DFT results

Compound, Symmetry, Theory, Remark, ΔE_mix vs. P-6m2 WSSe and P-6m2 ReSSe [meV per atom]
Re3 S4 Se4 W1, "P-6m2, hexagonal", optB88-vdW, doubtful: it includes the strain energy of another functional's geometry, -11.28